Computed values

With DFT-PBE, we obtain for the cobalt iron boride CoFe₃B₄ [Pm] a volume of 8 Å³/atom.